First-principles data

When Pt$_3$TaSe$_8$ (C2/m) (at a pressure of 8 GPa) is calculated with r2SCAN+D3(BJ), the maximum first-shell Se–neighbour separation r$_{max}$ is 2.571 Å and the relative change in volume ΔV/V$_0$ is -13.30 %.